Formula & Space group & System & Functional & Remark & Result & expt. \\
\hline
SiOCH, modeled as methylated amorphous SiO$_2$ with 2.8 Si-CH$_3$ and 1.4 OH per nm² & - & Mo(CO)6 adsorbed, 1.45 nm² surface unit cell & transition-state theory on optB88-vdW//r²SCAN+rVV10 & not checked against measurements; one patch of a glass that a learned potential made; the slab may have a lower form & Arrhenius activation energy of molecular desorption at 250 °C 0.64 eV; log10[k$_{des}$,mol (s⁻¹)] at 150 °C 9.2; log10[k$_{des}$,mol (s⁻¹)] at 250 °C 10.7; log10[k$_{des}$,mol (s⁻¹)] at 350 °C 11.7; log10[k$_{des}$,mol (s⁻¹)] at 450 °C 12.4 & - \\
hydroxylated monoclinic HfO$_2$($\bar{1}$11) surface with terminal and bridging OH densities of 2.3 and 2.3 nm⁻², respectively & - & reaction O-SiMe2(NMe2)* + H2O → O-SiMe2(OH)* + HNMe2 (co-reactant's ligand exchange; following O-H* + SiMe2(NMe2)2 → O-SiMe2(NMe2)* + HNMe2; the grafted Si is bonded to one O of the surface), surface cell area 1.31 nm² & ωB97M-V//r²SCAN+rVV10 & r2SCAN+rVV10 missed its lab check on barriers; a higher saddle may lie on the way; the barrier may be largely the molecule's release from another site & E$_a$ (relative to the adsorbed state) 2.70 eV; transition state energy with respect to the isolated reactants 1.44 eV; E$_a$,rev (from adsorbed products) 2.50 eV & - \\
gas-phase ion-pair formation e⁻ + 2-C4F8 → CF3CFCCF3⁺ (rearranged) + F⁻ + e⁻ & - & parent molecule: (E)-octafluoro-2-butene & ωB97M-V//ωB97X-D3(BJ) & not checked against measurements & thermochemical onset at 0 K 9.87 eV & - \\
gaseous FeO(OH)2 & - & name: dihydroxooxoiron & ωB97M-V//ωB97X-D3(BJ) & not checked against measurements; spin-contaminated & IP_vert 10.46 eV; VDE (anion) 3.36 eV & - \\
(0001) face of beta-Si$_3$N$_4$ bearing 6.0 NH$_2$ and 6.0 NH species per square nanometre & - & C atom (bonded to 3 H and N; one of 6 alike) of intact adsorbed Al(NMe2)3, surface coverage 0.67 nm⁻² & r²SCAN on r²SCAN+rVV10 geometries & - & Bader effective charge of carbon in the ground state 0.35 e; atoms-in-molecules (AIM) charge on C with the core vacancy present and its charge counted -0.76 e; adsorbate's uptake of Bader electrons in response to core ionisation (overstates the charge transfer) 0.07; max–min spread in initial-state C 1s chemical shifts among like atoms 0.24 eV & - \\
oxygen vacancy near the a-Al$_2$O$_3$/a-InGa$_3$Zn$_2$O$_8$ interface & - & 2.6 Å into the amorphous InGa3Zn2O8 from interface 1, total charge +1, reaction: H in the O vacancy → the vacancy + H on a nearby anion & HISS & one path at one site in one model; the products have a lower arrangement; not checked against measurements & reverse barrier 0.94 eV; energy of reaction (final minus initial state) 0.22 eV & - \\
zinc-blende ZnSe & - & substitutional cobalt impurity at the zinc site, μ$_i$ = μ$_i$(pure element) for every species & rev-vdW-DF2 with HSE06 band edges & not checked against measurements & formation energy with the Fermi level at midgap 1.62 eV; thermodynamically stable charge state at E$_F$ = E$_{VBM}$ + E$_g$/2 0.00 e & - \\
reaction Ru(cyclo[C(CH2CH3)CCHCHCH])(dmpd)* → Ru(dmpd)* + cyclo[C(CH2CH3)CCHCHCH]* on Ru(10-15) & - & dmpd: 2,4-dimethylpentadienyl & rev-vdW-DF2 & this method missed its lab check & energy barrier for the surface reaction from the adsorbed initial state 0.91 eV & - \\
S substituting for Co at the coincidence interface of B20 CoSi(001) with Ta-terminated WC-type TaN(0001) & - & 1 solute per 1.54 nm², 8:21 surface unit cell match, twist angle 0°, TaN strain -0.5% and -1.5% & DFT (PBEsol) & the same calculation in r2SCAN missed its lab check; an idealized interface, with no sites tried inside the TaN; the interface was relaxed in a higher electronic state; a lower, rearranged form on a fracture surface isn't counted; the conductor would break within itself first & Rice-Wang change in cleavage work per impurity atom (negative when embrittling), impurity left on the TaN side of the cleaved interface -4.39 eV & - \\
Ti$_2$Rh & I4/mmm & - & DFT (PBEsol) & - & a-axis lattice constant 3.0332 Å; lattice parameter c 9.6863 Å & a = 3.06, c = 9.81 Å (MoSi2 type, alloy with 30 at.% Rh) \\
Ta & Im$\bar{3}$m & neutral single vacancy & PBEsol on rescaled r²SCAN geometries & not checked against measurements & formation enthalpy 3.20 eV & Ta (bcc, Im-3m): vacancy formation energy 2.8 eV \\
substitutional nitrogen impurity (N_O) in low-density (5.24 g cm⁻³) amorphous InGaZnO$_4$ & - & in place of an O atom that had two Ga neighbors at 1.80 and 1.87 Å and one Zn neighbor at 1.95 Å & HISS & a learned potential made the glass; not checked against measurements, and a related check on crystals missed; a single hole may be bound too weakly; one site in one model & effective electron–electron correlation energy U 1.29 eV & - \\